First-principles data

1. 4H-SiC, point defect Ni$_\text{i}$, 4H polytype, neutral, 1e20 defects/cm³: r2SCAN + T-matrix and Boltzmann transport (remark: this method missed its lab check) average inverse relaxation time for phonon-defect scattering at 2 THz (force-constant change ΔK only) 0.076 ns⁻¹, average inverse relaxation time for phonon-defect scattering at 3 THz (force-constant change ΔK only) 0.42 ns⁻¹, average inverse relaxation time for phonon-defect scattering at 4 THz (force-constant change ΔK only) 1.5 ns⁻¹, average inverse relaxation time for phonon-defect scattering at 6 THz (force-constant change ΔK only) 9.8 ns⁻¹, average inverse relaxation time for phonon-defect scattering at 8 THz (force-constant change ΔK only) 44 ns⁻¹, average inverse relaxation time for phonon-defect scattering at 12 THz (force-constant change ΔK only) 56 ns⁻¹
2. BN in F-43m, Al on B's site, neutral, 1e20 defects/cm³: PBEsol (partly with r2SCAN force constants) + T-matrix and Boltzmann transport (remark: the same calculation in r2SCAN missed its lab check) average inverse relaxation time for phonon-defect scattering at 3 THz (force-constant change ΔK only) 0.059 ns⁻¹, average inverse relaxation time for phonon-defect scattering at 4 THz (force-constant change ΔK only) 0.20 ns⁻¹, average inverse relaxation time for phonon-defect scattering at 6 THz (force-constant change ΔK only) 1.2 ns⁻¹, average inverse relaxation time for phonon-defect scattering at 8 THz (force-constant change ΔK only) 4.9 ns⁻¹, average inverse relaxation time for phonon-defect scattering at 12 THz (force-constant change ΔK only) 65 ns⁻¹, average inverse relaxation time for phonon-defect scattering at 16 THz (force-constant change ΔK only) 95 ns⁻¹
3. ZB GaAs, point defect Mg$_\text{i}$, charge +2, no free-carrier scattering, 1e20 defects/cm³: r2SCAN + T-matrix and Boltzmann transport (remark: this method missed its lab check on dopants that give free carriers; the defect's scattering is probably a little low) average inverse relaxation time for phonon-defect scattering at 0.5 THz (force-constant change ΔK only) 0.0054 ns⁻¹, average inverse relaxation time for phonon-defect scattering at 1 THz (force-constant change ΔK only) 0.13 ns⁻¹, average inverse relaxation time for phonon-defect scattering at 1.5 THz (force-constant change ΔK only) 1.3 ns⁻¹, average inverse relaxation time for phonon-defect scattering at 2 THz (force-constant change ΔK only) 21 ns⁻¹, average inverse relaxation time for phonon-defect scattering at 3 THz (force-constant change ΔK only) 59 ns⁻¹, average inverse relaxation time for phonon-defect scattering at 4 THz (force-constant change ΔK only) 52 ns⁻¹
4. β-Ga$_{2}$O$_{3}$ in C2/m, point defect Ge$_\text{Ga}$, tetrahedral Ga site, charge +1, no free-carrier scattering, 1e20 defects/cm³: HSE06 (partly with r2SCAN force constants) + T-matrix and Boltzmann transport (remark: the same calculation in r2SCAN missed its lab check on dopants that give free carriers; the defect's scattering is probably a little low; the longest shear waves are probably too slow) average inverse relaxation time for phonon-defect scattering at 1 THz (force-constant change ΔK only) 0.030 ns⁻¹
5. zincblende InAs in F-43m, point defect Sn$_\text{In}$, charge +1, no free-carrier scattering, 1e20 defects/cm³: PBEsol (partly with r2SCAN force constants) + T-matrix and Boltzmann transport (remark: the same calculation in r2SCAN missed its lab check on dopants that give free carriers; the defect's scattering is probably a little low; the host's gap nearly or wholly closes in this functional) average inverse relaxation time for phonon-defect scattering at 0.5 THz (force-constant change ΔK only) 0.0076 ns⁻¹, average inverse relaxation time for phonon-defect scattering at 1 THz (force-constant change ΔK only) 0.41 ns⁻¹, average inverse relaxation time for phonon-defect scattering at 1.5 THz (force-constant change ΔK only) 18 ns⁻¹, average inverse relaxation time for phonon-defect scattering at 2 THz (force-constant change ΔK only) 19 ns⁻¹
6. 2H-AlN, point defect P$_\text{N}$, charge +1, 1 unpaired electron, no free-carrier scattering, 1e20 defects/cm³: HSE06 (partly with r2SCAN force constants) + T-matrix and Boltzmann transport (remark: the same calculation in r2SCAN missed its lab check on dopants that give free carriers; the defect's scattering is probably a little low; leaves out scattering by the defect's spin or reorientation) average inverse relaxation time for phonon-defect scattering at 2 THz (force-constant change ΔK only) 3.0 ns⁻¹, average inverse relaxation time for phonon-defect scattering at 3 THz (force-constant change ΔK only) 20 ns⁻¹, average inverse relaxation time for phonon-defect scattering at 4 THz (force-constant change ΔK only) 120 ns⁻¹, average inverse relaxation time for phonon-defect scattering at 6 THz (force-constant change ΔK only) 210 ns⁻¹, average inverse relaxation time for phonon-defect scattering at 8 THz (force-constant change ΔK only) 150 ns⁻¹, average inverse relaxation time for phonon-defect scattering at 12 THz (force-constant change ΔK only) 130 ns⁻¹
7. alpha-GaN, point defect Al$_\text{Ga}$, neutral, 1e20 defects/cm³: r2SCAN + T-matrix and Boltzmann transport (remark: this method missed its lab check) average inverse relaxation time for phonon-defect scattering at 1 THz (force-constant change ΔK only) 0.00096 ns⁻¹, average inverse relaxation time for phonon-defect scattering at 1.5 THz (force-constant change ΔK only) 0.0049 ns⁻¹, average inverse relaxation time for phonon-defect scattering at 2 THz (force-constant change ΔK only) 0.016 ns⁻¹, average inverse relaxation time for phonon-defect scattering at 3 THz (force-constant change ΔK only) 0.11 ns⁻¹, average inverse relaxation time for phonon-defect scattering at 4 THz (force-constant change ΔK only) 0.79 ns⁻¹, average inverse relaxation time for phonon-defect scattering at 6 THz (force-constant change ΔK only) 6.2 ns⁻¹
8. α-Al2O3 in R-3c, Sn on Al's site, charge -1, no free-carrier scattering, 1e20 defects/cm³: PBEsol (partly with r2SCAN force constants) + T-matrix and Boltzmann transport (remark: the same calculation in r2SCAN missed its lab check on dopants that give free carriers; the defect's scattering is probably a little low) average inverse relaxation time for phonon-defect scattering at 2 THz (force-constant change ΔK only) 0.84 ns⁻¹, average inverse relaxation time for phonon-defect scattering at 3 THz (force-constant change ΔK only) 4.1 ns⁻¹, average inverse relaxation time for phonon-defect scattering at 4 THz (force-constant change ΔK only) 14 ns⁻¹, average inverse relaxation time for phonon-defect scattering at 6 THz (force-constant change ΔK only) 160 ns⁻¹, average inverse relaxation time for phonon-defect scattering at 8 THz (force-constant change ΔK only) 160 ns⁻¹, average inverse relaxation time for phonon-defect scattering at 12 THz (force-constant change ΔK only) 220 ns⁻¹